Formula; Symmetry; Case; Functional; Remark; Result
CH2NCH2* on Hf/N-terminated HfN(100); -; -; r2SCAN+rVV10//rev-vdW-DF2; "the same calculation in rev-vdW-DF2 missed its lab check; the program warned about an electronic state"; formation energy (against CH4(g), NH3(g) and H2(g)) 1.95 eV
Si–Si bond-breaking reaction of NH4⁺/F⁻ with Si(SiH3)(OH)2-SiH3, a cluster model for silicon, in water; -; associative reaction path, 1 M etchant as a preformed complex, 3 added explicit waters; ωB97M-V/SMD//B3LYP-D4; this method missed its lab check; "Gibbs energy barrier at 25 °C (largest rise from the reactants or any minimum reached first) 40.4 kJ/mol; log10 of the Eyring rate per bond in s⁻¹ (25 °C, 1 mol/L of preassociated etchant) 5.7"
wurtzite ZnO; P63mc; interstitial N, charge +2, spin 1/2, about Cs symmetry, nucleus: O with 1 N at 1.33 Å and 3 Zn at 2.15 to 2.20 Å, 1.33 Å from the atom with the most spin; r2SCAN on HSE06 geometries; "this charge is never the stable one; in a test radical the isotropic part was over 25% off the all-electron value"; "isotropic ¹⁷O hyperfine coupling a -30.0 MHz; axial ¹⁷O hyperfine coupling b (A∥ = a + 2b) -30.3 MHz"
oxygen-vacancy–hydrogen complex near the interface of an amorphous HfO2 film on amorphous InGaZnO4; -; 1.0 Å into the a-InGaZnO4 from interface 1; hybrid DFT (HSE06); "one site in one model; the passivant doesn't stay bonded at the defect"; "net spin moment (charge state +3) 0.00 μB; length of the H atom's shortest bond, to O (charge state +3) 0.973 Å; intrinsic atomic orbital (IAO) charge of the H atom (charge state +3) 0.39 e"
cubic diamond (carbon); -; substitutional niobium impurity, charge state +1, off-center Nb, free-carrier scattering neglected; r2SCAN + T-matrix and Boltzmann transport; this method missed its lab check on dopants that give free carriers; "threshold defect concentration (lowering the lattice thermal conductivity at 300 K by 10%) 9.4e+17 cm⁻³; threshold defect concentration (lowering the lattice thermal conductivity at 300 K by 50%) 1.4e+19 cm⁻³"
CH2N(C)CH2 adsorbed on Ni-terminated δ-Ni2Si(100) (axes b < a < c); -; -; optB88-vdW//rev-vdW-DF2; the same calculation in rev-vdW-DF2 missed its lab check; formation energy (against CH4(g), NH3(g) and H2(g)) 4.53 eV
near-interfacial V_O in model 2 of an amorphous SiO2/InGaZnO4 bilayer, both layers amorphous; -; 5.4 Å into the amorphous SiO2 from interface 1, total charge 0, reaction: Si-Si + HCl → Si-Cl + H-Si; RPBE; "one path at one site in one model; may include a change elsewhere in the stack; not checked against measurements"; "forward barrier 1.65 eV; reverse barrier 1.53 eV; reaction energy (final less initial state) 0.12 eV"
organosilicate glass (SiCOH) with 25% of its bridges as Si-CH2-Si (Si32C16O48H32 model); -; one NH3 molecule; PBE0-D3(BJ) on r2SCAN+rVV10 geometries; "not checked against measurements; the glass is a bond-switching model"; solution energy at the lowest site (from the free gas, negative if bound, median over 5 cells) -0.50 eV
freestanding (111)-oriented ZrO2 thin film 5 cation layers thick, cut from the ferroelectric orthorhombic Pca2_1 phase; -; polar axis along c, under +3% biaxial strain, 1 OH⁻ adsorbed on the positive surface and 1 H⁺ on the negative surface per 49 Å² cell; one-shot HSE06 on r2SCAN+rVV10 orbitals and geometries; "not checked against measurements; sensitive to the arrangement of H; the k-mesh can miss a band edge"; "electron affinity (from the bulk band edge, polarization's positive face) 2.22 eV; electron affinity (from the bulk band edge, polarization's negative face) 1.42 eV"
an extra Na atom in organosilicate glass (SiCOH) with CH2 as a quarter of its bridges; -; charge 0, mean over cells; DFT (r2SCAN); "not checked against measurements; the glass is a bond-switching model; charge or spin leaves the guest in some cells"; barrier to migrate 10 Å from its lowest site 0.62 eV
a free-standing (110) film of 4 cation layers cut from rutile (P42/mnm) SnO2; -; at -2% biaxial strain, bare; r2SCAN+rVV10; "not checked against measurements; the k-mesh can miss a band edge"; "ionisation energy (mean of both faces) 8.04 eV; electron affinity (mean of both faces) 6.39 eV; calculated band gap (counting any surface states) 1.65 eV"
bare Rh(111); -; "surface Rh atom (bonded to 9 Rh, and to O of the adsorbate; 0.1 Å above the adsorbate-free surface's top heavy atom) beside intact adsorbed EtCOOH, coverage 1.01 per nm²"; r2SCAN+rVV10; -; "shortest bond length Rh-Rh 2.70 Å; longest bond length Rh-Rh 2.71 Å; bond length Rh-O (to the adsorbate) 2.11 Å"
substrate-free MoS2 monolayer with sulfur vacancies on 1/16 of its top-face S sites and adsorbed HCl; -; molecular adsorption, coverage 0.72 nm⁻²; rev-vdW-DF2//r2SCAN+rVV10; not checked against measurements; adsorption energy (negative if bound) -0.23 eV
isolated system of one neutral zirconium atom and one neutral platinum atom; -; zero of energy at infinitely separated atoms, lowest electronic state obtained; scalar-relativistic PBE0; not checked against measurements; "interaction energy (0.8 Å apart) 659.3 eV; interaction energy (0.9 Å apart) 393.6 eV; interaction energy (1 Å apart) 237.4 eV"
bare Ru(0001) versus AlN(0001), with NH2 on three in four of the top Al atoms and NH3 on the rest; -; "initial uptake of bis(ethylcyclopentadienyl)ruthenium after the inhibitor acetylacetone (enol) (100 Pa; a layer with a one-molecule gap in each cell wherever it stays), precursor at 10 Pa"; transition-state theory on rev-vdW-DF2//r2SCAN+rVV10 (no better than guessing on published processes); "this method missed its lab check on sticking probabilities; first steps on ideal surfaces, not a film's selectivity; this approach missed its lab check on selectivity; uptake on AlN may be too low; uptake on Ru(0001) may be too high"; "log10 of the uptake rate on Ru(0001) over that on AlN (150 °C) 35.7; log10 of the uptake rate on Ru(0001) over that on AlN (250 °C) 28.7; log10 of the uptake rate on Ru(0001) over that on AlN (350 °C) 23.9"
the reaction NO* → N* + O* on Cu(111); -; -; r2SCAN+rVV10//rev-vdW-DF2; the same calculation in rev-vdW-DF2 missed its lab check; activation barrier from the adsorbed reactant 1.38 eV
a-Si3N4 with 4.3 NH2/nm² and 4.3 NH/nm²; -; "reaction N-H* + HfCl4 → N-HfCl3* + HCl at a full inhibitor layer of butanoic acid (bound by nPrCOOH + NH2* → C4H7O2* + NH3; 4.3 per nm²), less one molecule per cell,, 1.16 nm² supercell, gas pressure 10 Pa"; transition-state theory on rev-vdW-DF2//r2SCAN+rVV10; "not checked against measurements; its edge-sharing tetrahedra may be unusually reactive; one patch of a glass that a learned potential made; the slab has a lower form; with estimated vibrations"; "Arrhenius activation energy of the reaction from the adsorbed state (250 °C) 1.59 eV; log10 of the rate constant of the reaction from the adsorbed state in s⁻¹ (250 °C) -2.2; log10 of the reverse rate constant in s⁻¹ (250 °C) 8.1; log10 of the reaction probability per collision (250 °C) -8.0"
acid hydrolysis of the Ge–O bond in the GeO2 cluster model Ge(OH)3-OGeH3 by aqueous H3O⁺; -; 3 additional explicit water molecules, 1 M etchant, associative pathway, not the lowest path found; r2SCAN-D4/SMD//B3LYP-D4; "this method missed its lab check; probably too high, as the hydronium must stay beside the bond"; Gibbs energy barrier at 25 °C (largest rise from the reactants or any minimum reached first) 48.6 kJ/mol
hydrogenated a-Si containing 10 atomic percent hydrogen (represented by H12Si108); -; one HF molecule, most stable location in one simulation box, center-to-nearest-atom distance in undisturbed glass: 2.31 Å, shortest H···H contact: 1.51 Å; rev-vdW-DF2 on r2SCAN+rVV10 geometries; "not checked against measurements; a learned potential made the glass; for the intact gas, which may also react with the glass"; solution energy (from the free gas, negative if bound) -0.32 eV
tetragonal SrSnP; P4/nmm; after r2SCAN structural relaxation; DFT-PBEsol; without dispersion, so weakly bound layers or chains may lie too far apart; "product ρλ of resistivity and mean free path (constant mean free path, along a) 19.9 ×10⁻¹⁶ Ω m²; product ρλ of resistivity and mean free path (constant mean free path, along c) 76.4 ×10⁻¹⁶ Ω m²; product ρλ of resistivity and mean free path (constant mean free path, from the conductivity's mean over directions) 26.4 ×10⁻¹⁶ Ω m²"
one Zr atom on free-standing monolayer 1H-WS2 with two S vacancies, one in each face and as close as they can be; -; where it lands, in a periodic sheet of 79 atoms; HSE06+rVV10 on r2SCAN+rVV10 geometries; -; "highest filled level relative to the vacuum (on the atom's side) -5.51 eV; lowest empty level relative to the vacuum (on the atom's side) -3.69 eV"
the gas-phase dissociative electron attachment e⁻ + CHI → CI + H⁻; -; -; B2GP-PLYP-D3(BJ)//ωB97X-D3(BJ); "not checked against measurements; a ground state's spin is unsure"; thermochemical threshold energy at 0 K 2.87 eV
bare TiN(100); -; "reaction Ru(chd)(CO)3 → Ru(chd)(CO)2* + CO* (Ru(chd)(CO)3 = tricarbonyl(1,3-cyclohexadiene)ruthenium) at a full inhibitor layer of pyridine (bound by pyridine → C5H4N* + ½ H2; 4.5 per nm²), 1.78 nm² cell"; r2SCAN+rVV10; "not checked against measurements; a higher saddle may lie on the way; from a constrained structure, not a true saddle"; "transition-state energy (relative to the separated reactants) 1.68 eV; shift of the transition-state energy by the inhibitor (inhibited less uninhibited surface, each at its best site) 2.61 eV"
single Mo adatom on a (1×1) W bilayer on Mo(110); -; -; DFT-PBEsol; "the same calculation in r2SCAN+rVV10 missed its lab check on metal adatoms; the added element's arrangement is assumed"; adsorption energy from the free atom (negative if bound) -6.104 eV